Computed values

Calculations on the band of the bend of OH bonded to Si (mixed with the Si-O stretch of OH bonded to Si; motion of the slab's own bonds; 3 modes per cell) at the reacting site before the step O-H* + Hf(OMe)4 → O-Hf(OMe)3* + MeOH on alpha-cristobalite SiO2 (101) surface carrying 4.9 × 10¹⁴ single silanols/cm² (supercell cross-section 1.6 nm²) with r²SCAN+rVV10 (remark: not checked against measurements) yield an infrared intensity I_⊥ (per cell, field perpendicular to the surface plane) of 6.5 km/mol.